Crystal & Symmetry & Theory & Result \\
\hline
monoclinic CuLa$_{2}$Pd$_{6}$ & No. 12 & DFT-r2SCAN & bulk modulus 118 GPa \\
hexagonal Br$_{4}$H$_{2}$NdU & No. 187 & r²SCAN+rVV10 & n-type DOS effective mass 11 m_e; 300 K effective density of conduction-band states N$_{C}$ 8.9e+20 cm^-3; ΔE to next CB (same spin) 0.00 eV; valence-band hole effective mass 12 m_e; m$_{dh}$* 8.7 m_e; effective valence band density of states (300 K) 6.5e+20 cm^-3 \\
orthorhombic Ge$_{2}$NiP$_{3}$ & No. 44 & DFT-r2SCAN & imaginary part of the interband dielectric function at 3 eV 17; imaginary part of the interband dielectric function at 5 eV 11 \\
monoclinic MgO$_{8}$Ti$_{3}$Zn$_{2}$ & No. 12 & DFT-HSE06 & highest Ti on-site moment magnitude within atom-centered spheres 0.62 μB \\
BiB4O6(OH)3 & P-1 & r²SCAN+rVV10 shifted to the HSE06 gap & refractive index at 589 nm for light polarized at 41° to a 1.69; refractive index at 589 nm at 21° to the c axis 1.73; refractive index n at 47° from [010] (λ = 589 nm) 1.80 \\
monoclinic Cl$_{6}$CoInK & No. 5 & r²SCAN+U+rVV10 & minimum Co–Cl interatomic distance 2.45 Å; minimum In–Cl interatomic distance 2.52 Å; minimum K–Cl interatomic distance 3.08 Å \\
triclinic C$_{12}$H$_{10}$N$_{2}$S$_{2}$Sn & No. 2 & r²SCAN+rVV10 & second-order elastic constant C$_{45}$ 1.0 GPa; second-order elastic constant C$_{46}$ 2.5 GPa; second-order elastic constant C$_{56}$ -1.3 GPa \\
orthorhombic Pt$_{2}$Si$_{3}$Y$_{2}$ & No. 63 & DFT-r2SCAN & ratio of absorption cross-section to particle volume for a small sphere suspended in water at wavelengths of 400 to 700 nm 13 μm²/μm³; ratio of absorption cross-section to particle volume for a small sphere suspended in water at wavelengths of 700 to 1350 nm 4.8 μm²/μm³ \\